compound	space group	system	functional	remark	E_surf [J/m^2]	measured
Fe3Al(1 1 0) surface	Fm-3m, cubic	6.1 Å thick	DFT-PBE	-	2.14	-
TiSnO4(1 0 0) surface	I-4m2, tetragonal	5.7 Å thick	rigid-ion Morse (force field)	-	1.58	-
Co6Cu	R-3m	(11-20) surface, 6.1 Å film	DFT-PBEsol	-	2.77	-
PbSnSSe(11-20) surface	R3m, rhombohedral	8.5 Å thick	DFT-PBE	-	0.18	-
Na2CoSnO4	C2/m	(010) surface, 7.9 Å film	DFT-PBE	-	0.82	-
NaCuO2	C2/m	(010) surface, 6.9 Å film	PET-MAD-S 1.6+D3(BJ) (machine-learned potential)	-	2.50	-
MgCdSSe(11-20) surface	P3m1, trigonal	4.2 Å thick	DFT-PBEsol	-	0.39	-
Pd(0 0 1) surface	-	9.8 Å thick	DFT-PBEsol	-	1.92	Pd (fcc, Fm-3m): mean surface energy 2.1 J/m²
orthorhombic SrSnO3(0 0 1) surface	Pnma, orthorhombic	8.7 Å thick	PBE+D3	doubtful: it includes the strain energy of another functional's geometry	1.33	-
W6C5(0 1 0) surface	C2/m, monoclinic	13.7 Å thick	PET-MAD-S 1.6 (machine-learned potential)	-	2.90	-
LiAlO2(0 0 1) surface	P4_12_12, tetragonal	7.8 Å thick	DFT-PBE	doubtful: it includes the strain energy of another functional's geometry	1.66	-
V2CN(1 1 0) surface	P4/mmm, tetragonal	8.3 Å thick	DFT-PBE	-	1.08	-
ThCr2Si2-type BaRu2As2(1 0 1) surface	I4/mmm, tetragonal	11.8 Å thick	DFT (r2SCAN)	doubtful: it includes the strain energy of another functional's geometry	1.32	-
PbSiGe2	Cm	(010) surface, 8.4 Å film	DFT (r2SCAN)	doubtful: it includes the strain energy of another functional's geometry	0.81	-
Ru3Ga	I4/mmm	(100) surface, 3.7 Å film	DFT (LDA)	doubtful: it includes the strain energy of another functional's geometry	2.51	-
Li4NH(0 0 1) surface	I4_1/a, tetragonal	7.4 Å thick	DFT (r2SCAN)	-	0.87	-
Zr2AlN3	I4/mmm	(001) surface, 20.0 Å film	PET-OMat-S (machine-learned potential)	-	1.19	-
GaAlSb2	R3m	(11-20) surface, 8.8 Å film	MACE-MPA-0+D3(BJ) (machine-learned potential)	-	0.69	-
AgPt3Au2(1 0 0) surface	C2, monoclinic	4.6 Å thick	MACE-MPA-0 (machine-learned potential)	-	0.97	-
SrCd2P2	P-3m1	(0001) surface, 7.3 Å film	SevenNet-l3i5+D3(BJ) (machine-learned potential)	-	0.69	-
RhCo(11-20) surface	R-3m, rhombohedral	9.1 Å thick	DFT-PBEsol	-	2.60	-
Ti3S4(0001) surface	P6_3/m, hexagonal	6.7 Å thick	DFT-PBEsol	-	1.08	-
TaVO5(0 1 0) surface	P2_1/m, monoclinic	7.4 Å thick	LDA+U	doubtful: it includes the strain energy of another functional's geometry	0.86	-
ZnSe(1 1 0) surface	-	4.1 Å thick	DFT-PBE	-	0.24	surface energy 0.6 J/m² ((110) face, fracture energy, fracture experiments)
CdZnTe2(11-20) surface	R3m, rhombohedral	6.8 Å thick	DFT-PBEsol	doubtful: it includes the strain energy of another functional's geometry	0.37	-
ZrN	P63/mmc	(10-10) surface, 8.2 Å film	MACE-MPA-0 (machine-learned potential)	-	2.05	-
Ni2In3	P-3m1	(0001) surface, 15.9 Å film	PET-OMat-S (machine-learned potential)	-	0.95	-
PtPd2(0 0 1) surface	I4/mmm, tetragonal	17.8 Å thick	PET-OMat-S (machine-learned potential)	-	1.58	-
GeO2	I41/amd	(001) surface, 13.7 Å film	PBE+D3(BJ)	doubtful: it includes the strain energy of another functional's geometry	1.93	-
TiSiN2O	Cc	(010) surface, 8.7 Å film	DFT-PBEsol	-	1.59	-
Ga3AlAs4	P3m1	(11-20) surface, 4.1 Å film	CHGNet 0.3.0+D3(BJ) (machine-learned potential)	-	0.54	-
MgGeN2(11-20) surface	R3m, rhombohedral	4.8 Å thick	r2SCAN+D3(BJ)	doubtful: it includes the strain energy of another functional's geometry	1.73	-